DFT results

1. CInSm3 [#221]: DFT (PBEsol) (remark: 4f moments left out) net moment 0.0 μB/atom
2. BaZn2Sn2 [P4/nmm]: r²SCAN+rVV10 net moment 0.0 μB/atom
3. ScPO4 [Cmcm]: r²SCAN+D4 net moment 0.0 μB/atom
4. lithium aluminum selenide [#33]: r²SCAN+D4 net moment 0.0 μB/atom
5. Pd3Te2Tl2 [#166]: DFT (r2SCAN) net moment 0.0 μB/atom
6. AgCrO4Rb [#156]: r²SCAN+rVV10 net moment 0.0 μB/atom
7. KNbB2O6 [Cm]: optB86b-vdW net moment 0.0 μB/atom
8. L21 Ag2InY: DFT (r2SCAN) net moment 0.0 μB/atom
9. P2S [#20]: r²SCAN+rVV10 net moment 0.0 μB/atom
10. Hf2ReAg [P4/mmm]: DFT (r2SCAN) net moment 0.0 μB/atom
11. β-lithium orthotantalate: DFT (r2SCAN) net moment 0.0 μB/atom
12. Bi2CdO6Sn [#7]: DFT (r2SCAN) net moment 0.0 μB/atom
13. BeH3Na [#63]: DFT (r2SCAN) net moment 0.0 μB/atom
14. ditantalum boride [#140]: DFT (r2SCAN) net moment 0.0 μB/atom
15. As5CuGeSi2Zn [#1]: hybrid DFT (HSE06) net moment 0.0 μB/atom
16. zinc germanium phosphide [#33]: DFT (r2SCAN) net moment 0.0 μB/atom
17. GaYb [#221]: DFT (r2SCAN) net moment 0.0 μB/atom
18. Al2IrRh [#225]: DFT (r2SCAN) net moment 0.0 μB/atom
19. Al3NO3 [#166]: DFT (r2SCAN) net moment 0.0 μB/atom
20. theta-alumina: hybrid DFT (HSE06) net moment 0.0 μB/atom
21. ClOSW [#12]: r²SCAN+rVV10 net moment 0.0 μB/atom
22. lithium telluride [#224]: DFT (r2SCAN) net moment 0.0 μB/atom
23. BrFRb3 [#156]: rev-vdW-DF2 net moment 0.0 μB/atom
24. LiLuTe6 [#221]: r²SCAN+rVV10 net moment 0.0 μB/atom